| Compound | Symmetry | Case | Theory | Remark | Result |
|---|---|---|---|---|---|
| In2Ga3AsBi4 | Imm2 | cell parameters taken from In2Ga3AsSb4 | DFT (r2SCAN) | - | density of states within about 0.2 eV of the Fermi level 0.052 states/eV per atom |
| Mn2NiMoO6 | R3 | - | optB88-vdW | doubtful | density of states within about 0.2 eV of the Fermi level 0.602 states/eV per atom; spin polarisation near the Fermi level 9.34 %; largest spin moment on one atom 3.370 μB |
| TaMo5 intermetallic | Cmmm | P = 15 GPa | DFT (LDA) | - | density of states within about 0.2 eV of the Fermi level 0.502 states/eV per atom |
| nickel aluminum silicide Ni5Al4Si | P4/mmm | - | DFT-PBEsol | - | density of states within about 0.2 eV of the Fermi level 0.383 states/eV per atom |
| Ru2LaSiAs | I4mm | +1% (001) biaxial strain | LDA+SOC | - | density of states within about 0.2 eV of the Fermi level 0.449 states/eV per atom |
| V3Ru intermetallic | Immm | - | DFT (r2SCAN) | - | density of states within about 0.2 eV of the Fermi level 0.614 states/eV per atom; mean Fermi velocity 4.429 10⁵ m/s; Drude plasma energy (mean over directions) 5.638 eV; resistivity times mean free path, ρλ (mean over directions) 8.634 10⁻¹⁶ Ω m² |
| cadmium gold silicide Cd2Au3Si | R-3m | - | DFT-PBEsol | - | density of states within about 0.2 eV of the Fermi level 0.333 states/eV per atom |
| Mg3ZrIr4 intermetallic | Im-3m | - | MS-PBEl | - | density of states within about 0.2 eV of the Fermi level 0.305 states/eV per atom |